DFT results

[r²SCAN+rVV10] NaBiIn4S8 (R3m): shortest In–S distance = 2.51 Å, shortest Na–S distance = 2.57 Å, shortest Bi–S distance = 2.68 Å
[r2SCAN] orthorhombic Y5Sn13 (Immm, orthorhombic): Sn–Sn nearest-neighbor distance = 2.89 Å, shortest Y–Sn distance = 3.11 Å
[r2SCAN] tetragonal Ni9RuGa2 (P4/mmm, tetragonal): shortest Ni–Ga distance = 2.49 Å, Ni–Ni nearest-neighbor distance = 2.50 Å, shortest Ni–Ru distance = 2.52 Å
[r2SCAN] monoclinic EuPt2(SO4)4 (C2/m, monoclinic): shortest S–O distance = 1.45 Å, shortest Pt–O distance = 1.97 Å, shortest Eu–O distance = 2.46 Å